PbAcAg2F8 in No. 2 | DFT-r2SCAN | n(Ac 6d) per atom summed over filled states 0.8 | Ac 6d-band center vs. E_F (occupied states) -4.49 eV | n(Ac 5f) per atom summed over filled states 0.4 | Ac 5f-band center vs. E_F (occupied states) -3.97 eV | n(F 2p) per atom summed over filled states 5.6 | F 2p-band center vs. E_F (occupied states) -3.72 eV
Ba3ThF10 in No. 63 | DFT-r2SCAN | c-axis electron effective mass 1.9 m_0 | electron mass parallel to the b-axis 2.2 m_0 | electron effective mass along [100] 3.1 m_0
Y3AuSe2 in No. 71 | r²SCAN+rVV10 | average Bader charge of Y 1.76 e | average Bader charge of Au -2.18 e | average Bader charge of Se -1.55 e
Ca2PdSi in No. 38 | DFT-r2SCAN | 450 nm reflectance 48 % | 550 nm reflectance 54 % | 633 nm reflectance 56 % | 650 nm reflectance 56 %
Sr2Au4SnSb3 in No. 115 | r²SCAN+rVV10 | orbital-resolved DOS at E_F for Sr 4d (eV⁻¹ per Sr atom) 0.23 | orbital-resolved DOS at E_F for Au 5d (eV⁻¹ per Au atom) 0.12 | orbital-resolved DOS at E_F for Sn 5s (eV⁻¹ per Sn atom) 0.065 | orbital-resolved DOS at E_F for Sn 5p (eV⁻¹ per Sn atom) 0.50 | orbital-resolved DOS at E_F for Sb 5s (eV⁻¹ per Sb atom) 0.026 | orbital-resolved DOS at E_F for Sb 5p (eV⁻¹ per Sb atom) 0.46
Zr3Ti2Ni3 in No. 193 | DFT-r2SCAN | computed E_g 0.0 eV
SrMg2PtGe in No. 107 | DFT-r2SCAN | L* value 78 | CIELAB a* -1 | CIELAB b* (+ yellow, − blue) -2 | chroma in the CIE L*a*b* colour space 2
CaY2Zn6 in No. 191 | DFT-r2SCAN | ρλ along the worst axis 23.7 ×10⁻¹⁶ Ω m²
EuCm3V4O16 in No. 21 | DFT-r2SCAN | computed band gap with SOC 0.06 eV
RbSmO2 in No. 166 | DFT-r2SCAN | DOS effective mass m_d* of the conduction band 1.3 m_0 | N_c at 300 K 3.9e+19 cm⁻³ | energy offset of the second conduction band from the first 2.35 eV | m_h* 2.4 m_0 | valence-band density-of-states effective mass 7.6 m_0 | N_v at 300 K 5.3e+20 cm⁻³
Ba4SnP in No. 15 | DFT-HSE06 | computed E_g 0.0 eV
CuRhF6 in No. 148 | DFT-r2SCAN | 11 component of the elastic stiffness tensor in Voigt notation 91.5 GPa | 12 component of the elastic stiffness tensor in Voigt notation 12.8 GPa | 13 component of the elastic stiffness tensor in Voigt notation 47.4 GPa | 33 component of the elastic stiffness tensor in Voigt notation 124 GPa | 44 component of the elastic stiffness tensor in Voigt notation 57.4 GPa | 14 component of the elastic stiffness tensor in Voigt notation -23.5 GPa
Na2LiMoCl6 in R3 | r²SCAN+U | computed smallest direct band-gap energy E_g,dir 3.62 eV
Cs2NaRh3F12 in No. 166 | DFT-r2SCAN | first-neighbor distance r(Rh–F) 1.96 Å | first-neighbor distance r(Na–F) 2.25 Å | first-neighbor distance r(Cs–F) 3.07 Å
Mg2Fe7O12 in No. 15 | r²SCAN+U | heat of formation -2.0 eV per atom
Sr3Sn4 in No. 63 | DFT-r2SCAN | average Bader charge of Sr 1.35 e | average Bader charge of Sn -1.01 e